Simulation summary

Formula & Space group & System & Method & Remark & Heat of formation [eV atom⁻¹] & measured \\
\hline
In2V0.375Ti0.625O5 & Pna21 & random alloy & r²SCAN+U & - & -2.33 & - \\
Na$_2$TeBr$_6$ & R$\bar{3}$ & - & r²SCAN+rVV10 & - & -1.02 & - \\
C$_{10}$H$_8$CdCl$_2$N$_2$ & Pban & - & r²SCAN+rVV10 & - & -0.19 & - \\
RbS$_3$ & P2$_1$/c & - & r²SCAN+rVV10 & - & -0.64 & - \\
Hg$_3$Te$_2$Se & Imm2 & - & r²SCAN+rVV10 & - & -0.18 & - \\
Hf$_x$Nb$_{1-x}$O$_2$ (x = 0.875) & P2$_1$/c & randomly mixed alloy & r2SCAN & - & -3.66 & - \\
mullite-type YMn₂O₅ & - & - & r²SCAN+U & - & -2.67 & - \\
(Ga$_x$Al$_{1-x}$)$_2$O$_3$ (x = 0.75) & R$\bar{3}$c & randomly mixed alloy & r2SCAN & - & -2.37 & - \\
Ba$_4$AgAu & C2/c & - & r²SCAN+rVV10 & - & -0.29 & - \\
MgTe$_{1-x}$Se$_x$ (x = 0.111) & F$\bar{4}$3m & randomly mixed alloy & r²SCAN+rVV10 & - & -1.07 & - \\
Hf$_x$Ti$_{1-x}$S$_3$ (x = 0.5) & P2$_1$/m & randomly mixed alloy & r²SCAN+rVV10 & - & -1.27 & - \\
FeCoAs & P$\bar{6}$2m & - & r2SCAN & - & -0.03 & - \\
GeSi3O8 & P3221 & - & r2SCAN & - & -2.70 & - \\
MgGe0.625Si0.375As2 & I-42d & random alloy & r2SCAN & - & -0.38 & - \\
SrMo$_x$Ru$_{1-x}$O$_3$ (x = 0.75) & P4/mmm & randomly mixed alloy & r²SCAN+U & - & -2.51 & - \\
CuIn3As2Se2 & P-4m2 & - & r²SCAN+rVV10 & - & -0.44 & - \\
NaCl-type lanthanum monoselenide & - & - & r²SCAN+rVV10 & - & -2.27 & formation enthalpy -398.5 kJ/mol (298.15 K, derived from measured atomisation enthalpy, Knudsen effusion mass spectrometry) \\
Fe$_2$VSe$_4$ & C2/m & - & r2SCAN & - & -0.56 & - \\
(In$_x$La$_{1-x}$)$_2$O$_3$ (x = 0.375) & Ia$\bar{3}$ & randomly mixed alloy & r2SCAN & The cell didn't keep the structure that is given, since its atoms moved up to 0.9 Å from their sites, so its values are those of a distorted form & -2.92 & - \\
Ca$_6$Pd$_2$Bi & Immm & - & r2SCAN & - & -0.62 & - \\
stannite-type Cu$_2$CdSiTe$_4$ & - & - & r²SCAN+rVV10 & - & -0.20 & - \\
PaOI2 & R3m & - & r²SCAN+rVV10 & - & -2.22 & - \\
Sc$_5$O$_7$ & C2/m & - & r2SCAN & - & -3.69 & - \\
Cu$_2$ZnSn$_{0.75}$Ge$_{0.25}$S$_4$ & Pmn2$_1$ & randomly mixed alloy & r2SCAN & - & -0.56 & - \\
Ca$_5$Ga$_2$As$_6$ & Pbam & - & r2SCAN & - & -1.13 & - \\
Ag$_3$Ga$_2$AlSe$_6$ & I$\bar{4}$ & - & r2SCAN & - & -0.61 & - \\
Ba$_5$Nb$_{3.5}$Ta$_{0.5}$O$_{15}$ & P$\bar{3}$m1 & randomly mixed alloy & r2SCAN & - & -3.22 & - \\
Sr2ZnWO6 & P21/c & - & r2SCAN & - & -2.71 & - \\
Nb$_3$Te$_{0.75}$Sb$_{0.25}$ & Pm$\bar{3}$n & randomly mixed alloy & r2SCAN & - & -0.27 & - \\
Hf$_x$Zr$_{1-x}$O$_2$ (x = 0.5) & Pbca & randomly mixed alloy & r2SCAN & - & -3.76 & - \\
TcCl$_3$ (technetium(III) chloride) & R$\bar{3}$m & - & r²SCAN+rVV10 & - & -0.98 & - \\
(Ta$_x$V$_{1-x}$)$_2$O$_5$ (x = 0.875) & C2/c & randomly mixed alloy & r2SCAN & - & -3.00 & - \\